[PBE0@PBE] ordered Mg0.5Zn0.5O (space group R3m), (11-20)-oriented surface, 8.1 Å film: calculated energy band gap = 4.45 eV; vs experiment: Mg0.5Zn0.5O (alloy): band gap = 4.5 eV (film)
[r²SCAN+D4] Bi2InSbS2Te4 (space group Pm), two-dimensional (2D) nanosheet, 2 layers: calculated smallest valence-to-conduction band gap at the same k-point = 0.887 eV
[PBE] La2SnS5 (space group Pbam), (100)-oriented surface, 11.9 Å film: VBM depth below vacuum = 5.58 eV
[PBE+D4] InGaNSb (space group P3m1), (11-20)-oriented surface, 5.8 Å film (remark: doubtful): density of states within about 0.2 eV of the Fermi energy = 0.074 states/eV per atom
[r²SCAN] In2Ga3As2N3 (space group C2): ΔEf = -0.26 eV per atom
[r²SCAN] InAlPSb (space group R3m), (11-20) surface, 10.8 Å film: E_surf = 0.65 J m⁻²
[MS2] FeScInS4 (space group Imma): total magnetic moment per atom = 0.57 μB per atom
[LDA] Ca2AsH (space group P4/mmm), S substituting for As, 1 in 8: calculated energy of the lowest unoccupied state relative to the highest occupied state = 0.000 eV
[LAK] Sc3InN4 (space group Pm-3m): atomic volume = 12.0 Å³ per atom
[PBEsol] Tl3InGa2C3 (space group P-62m): lattice parameter a = 6.171 Å, c = 5.121 Å, ρ = 8.881 g/cc, mean NN distance = 2.396 Å, minimum nearest-neighbour distance = 2.000 Å
[vdW-DF2] 2H-tungsten(IV) telluride (space group P63/mmc), two-dimensional (2D) nanosheet, 2 layers: CBM depth below vacuum = 3.92 eV
[PBE] Hf3Zr3N4O6 (space group Cm), silicon-on-nitrogen substitution (site 4 of 4), 1 in 8 (remark: doubtful: a label or description may not fit the structure that was computed): doped-site bond distance d_avg, averaged over the 4 nearest neighbours = 2.531 Å
[optB88-vdW] MoSn2 (space group P6222), (0001)-oriented surface, 9.9 Å film: work function Φ = 4.40 eV
[PBEsol] molybdenum hemicarbide (space group Pbcn), (001)-oriented surface, 7.8 Å film: E_surf = 3.57 J m⁻²
[PBEsol] YSc2In2N5 (space group C2/m), neutral In-on-Sc antisite, 30-atom cell: calculated largest Eg near the Fermi energy = 1.755 eV, calculated energy of the lowest unoccupied state relative to the highest occupied state = 1.755 eV
[r²SCAN] Zr2Ta5C7 (space group C2/m), boron-on-carbon substitution (site 3 of 4), 1 in 21: lattice parameter a = 5.549 Å, length of lattice vector b = 3.202 Å, c = 18.44 Å, doped-site bond distance d_avg, averaged over the 6 nearest neighbours = 2.253 Å, ΔV/V (per-atom volumes) = 0.384 %